[HSE06-D3(BJ)//r²SCAN+rVV10] Ge(111), with one H on each top Ge atom, etch step (*Ge)3Ge(OH) + H2O(g) + NH3(g) → (*Ge)2Ge(OH)2 + *GeH + NH3(g) (H2O breaking the Ge-Ge back bond, with NH3 as the proton's relay), 1.25 nm² cell (remark: its k-points omit Γ, so the gap may be too wide): calculated E_g of the thin slab before reaction, surface states included = 1.82 eV, highest occupied orbital energy of the initial slab on the absolute vacuum scale = -4.94 eV, position of the slab's lowest empty level prior to reaction, with the vacuum level set to zero = -3.12 eV, calculated electronic gap of the thin slab model at the TS geometry, counting surface states = 1.77 eV, calculated post-step slab gap (thin slab, incl. surface states, free of gaseous products) = 1.88 eV, E_HOMO of the reacted slab (E_vac = 0, any gas product removed) = -5.04 eV
[HSE06 ΔSCF on r²SCAN+rVV10 geometries] hydroxylated anatase TiO2(001), with 4.7 terminal OH per nm², surface Ti atom (bonded to 6 O; 1.5 Å below the adsorbate-free surface's top heavy atom) beside intact adsorbed BuPO3H2, coverage 0.78 per nm² (remark: its lab check passed, but had no case like this; the real surface's full reconstruction is left out; its calibration, in a metal, may not carry over; less sure for a transition metal in a compound): E_B(Ti 2p3/2) (adsorbate-free surface E_vac = 0, calibrated to one experimental line) = 463.28 eV
[r2SCAN meta-GGA] ordered Hf0.5Zr0.5O2 [#7], C_O–Ti_Hf pair, polar orthorhombic phase, Hf and Zr in alternate (001) planes, charge -2, at a 4-fold site of O, C1 symmetry, local vibrational mode: the only one, mainly a stretch of Ti-C: mode kinetic energy fraction on the defect C = 0.79, fractional contribution to the mode kinetic energy from a Ti neighbour 1.88 Å away from the C of the defect = 0.07, fraction of the mode's kinetic energy on one O atom 2.67 Å from the defect C atom = 0.03
[r2SCAN meta-GGA] ZrSi2 [Cmcm], Ti migration by the interstitial mechanism, axes c < a < b (remark: not checked against measurements): migration barrier E_m (∥ [100]) = 1.91 eV, migration energy in the (010) plane = 2.05 eV, upper bound on the migration barrier for three-dimensional diffusion = 4.54 eV, transition-state solution energy of Ti, highest saddle, vs. elemental bulk Ti = 3.49 eV